wurtzite BP [P6<sub>3</sub>mc, no. 186], Cr-for-B substitution, 1 in 36 by HLE17 → net spin magnetisation per cell 3 μB, highest spin moment of any atom 3.166 μB
niobium vanadium oxide (NbVO<sub>5</sub>) [Pnma, no. 62], C-for-O substitution (site 3 of 4), 1 in 20 by PBEsol+U → net spin magnetisation per cell 2 μB, highest spin moment of any atom 1.141 μB
wadsleyite (Mg<sub>2</sub>O<sub>4</sub>Si), Ni-for-Mg substitution (site 2 of 3), 1 in 16 by DFT (PBEsol) → net spin magnetisation per cell 2 μB, highest spin moment of any atom 1.563 μB
cesium rubidium mercury telluride (CsRbHgTe) [F-43m, no. 216], As-for-Te substitution, 1 in 8 by DFT-LDA → net spin magnetisation per cell 1 μB
strontium hafnium titanium oxide (Sr<sub>2</sub>HfTiO<sub>6</sub>) [C2/m, no. 12], In-for-Ti substitution, 1 in 4 by DFT (PBEsol) → net spin magnetisation per cell 0.987 μB, highest spin moment of any atom 0.100 μB
indium tantalum oxide (InTaO<sub>4</sub>) [C2/m, no. 12], Hf-for-Ta substitution, 1 in 6 by OFR2 → net spin magnetisation per cell 1 μB, highest spin moment of any atom 0.627 μB
InGa2N2As [P3m1], neutral Ga vacancy (next to 4 As), 48-atom cell by r2SCAN meta-GGA (remark: doubtful) → net spin magnetisation per cell 0.333 μB, highest spin moment of any atom 0.051 μB
NiTl2OsO6 [Fm-3m], neutral Tl vacancy, 40-atom cell by SOGGA (remark: not the ground state; doubtful: the moment doesn't fit the electron count, so bands are partly filled on this k-mesh) → net spin magnetisation per cell 8.404 μB, highest spin moment of any atom 1.617 μB
indium gallium aluminum phosphide (In<sub>3</sub>GaAl<sub>4</sub>P<sub>8</sub>) [P3m1, no. 156], neutral P monovacancy (site 8 of 8), 48-atom cell by DFT (PBEsol) → net spin magnetisation per cell 0.956 μB, highest spin moment of any atom 0.081 μB
InCuFe2Se4 [I-42m], neutral Fe vacancy, 32-atom cell by r2SCAN meta-GGA (remark: doubtful: the moment doesn't fit the electron count, so bands are partly filled on this k-mesh) → net spin magnetisation per cell 5.812 μB, highest spin moment of any atom 3.618 μB
lanthanum lutetium tantalum oxide (LaLuTa<sub>2</sub>O<sub>8</sub>) [P2, no. 3], Sn-for-Ta substitution (site 2 of 2), 1 in 4 by DFT (PBEsol) → net spin magnetisation per cell 1 μB, highest spin moment of any atom 0.213 μB
gallium sulfide (GaS) [R-3m, no. 166], vanadium-for-S substitution, 25% V by r2SCAN+D3(BJ)-ATM (remark: doubtful: the moment doesn't fit the electron count, so bands are partly filled on this k-mesh) → net spin magnetisation per cell 1.889 μB, highest spin moment of any atom 1.735 μB
yttrium tantalum oxide (Y<sub>3</sub>TaO<sub>7</sub>) [P-1, no. 2], F-for-O substitution (site 4 of 7), 1 in 28 by DFT-LDA → net spin magnetisation per cell 1 μB, highest spin moment of any atom 0.359 μB
Ga<sub>3</sub>NP<sub>2</sub> [Imm2, no. 44], neutral Ga monovacancy (next to 1 N), 30-atom cell by r2SCAN meta-GGA → net spin magnetisation per cell 1 μB, highest spin moment of any atom 0.254 μB
HfZrPtS6 [P3m1], N substituting for S (site 5 of 6), 1 in 24 by r2SCAN+D3(BJ) → net spin magnetisation per cell 1 μB, highest spin moment of any atom 0.751 μB
BMg<sub>3</sub>N<sub>3</sub> [P6<sub>3</sub>/mmc, no. 194], Te-for-B substitution, 1 in 6 by rMS-RPBEl → net spin magnetisation per cell 1 μB, highest spin moment of any atom 0.236 μB
VTe2 [P-6m2], neutral Te vacancy (site 1 of 4), 36-atom cell by HSE06+D3(BJ) → net spin magnetisation per cell 15.06 μB, highest spin moment of any atom 2.116 μB
Bi<sub>2</sub>Ge<sub>3</sub>O<sub>9</sub> [P6<sub>3</sub>/m, no. 176], Ga-for-Ge substitution, 1 in 6 by HSE06 hybrid DFT (remark: doubtful) → net spin magnetisation per cell 0.000 μB, highest spin moment of any atom 0.000 μB
perovskite GdO<sub>3</sub>Sc, Rh-for-Gd substitution, 1 in 8 by DFT (PBEsol) → net spin magnetisation per cell 49 μB, highest spin moment of any atom 6.780 μB
ScIn2N3 [Immm], neutral Sc vacancy, 30-atom cell by DFT (PBEsol) (remark: doubtful) → net spin magnetisation per cell 0.234 μB, highest spin moment of any atom 0.024 μB
Ir-Sn compound IrSn<sub>2</sub> [Fm-3m, no. 225], Co-for-Sn substitution, 1 in 16 by r2SCAN meta-GGA (remark: doubtful) → net spin magnetisation per cell 2.323 μB
rhombohedral perovskite KNbO<sub>3</sub>, Pb-for-Nb substitution, 1 in 7 by r2SCAN+rVV10 → net spin magnetisation per cell 0.998 μB, highest spin moment of any atom 0.085 μB
cadmium aluminum telluride (CdAl<sub>2</sub>Te<sub>4</sub>) [P-42m, no. 111], Ge-for-Al substitution, 1 in 8 by DFT (PBEsol) (remark: doubtful) → net spin magnetisation per cell 0.499 μB, highest spin moment of any atom 0.063 μB
coesite (O<sub>2</sub>Si), H-for-O substitution (site 2 of 5), 1 in 16 by DFT (PBEsol) → net spin magnetisation per cell 1 μB, highest spin moment of any atom 0.201 μB
AcScO3 [R-3c], neutral Ac vacancy, 40-atom cell by DFT (PBEsol) → net spin magnetisation per cell 2.926 μB, highest spin moment of any atom 0.165 μB
AcMoGeO6 [P312], neutral Mo interstitial, 27-atom cell by HSE06 hybrid DFT (remark: doubtful) → net spin magnetisation per cell 5 μB, highest spin moment of any atom 1.635 μB
lanthanum nickel oxide (LaNiO<sub>3</sub>) [Imma, no. 74], Mg-for-Ni substitution, 1 in 8 by HISS → net spin magnetisation per cell 6 μB, highest spin moment of any atom 1.606 μB
ScBi2AlO6 [P21/c], Si substituting for Bi, 1 in 8 by DFT (PBEsol) → net spin magnetisation per cell 1 μB
calcium magnesium oxide (Ca<sub>2</sub>MgO<sub>3</sub>) [Immm, no. 71], P-for-O substitution (site 2 of 2), 1 in 15 by r2SCAN meta-GGA → net spin magnetisation per cell 1 μB, highest spin moment of any atom 0.418 μB
InCdTiCl6 [P312], neutral Cl vacancy, 27-atom cell by r2SCAN meta-GGA → net spin magnetisation per cell 4 μB, highest spin moment of any atom 1.153 μB
As<sub>2</sub>BaO<sub>6</sub> [C2/c, no. 15], Sn-for-As substitution (6-fold site), 1 in 8 by r2SCAN+D3(BJ) → net spin magnetisation per cell 1 μB, highest spin moment of any atom 0.108 μB
LiNbO3-type LiO<sub>3</sub>U, Pb-for-Li substitution, 1 in 8 by DFT (PBEsol) → net spin magnetisation per cell 9 μB, highest spin moment of any atom 0.958 μB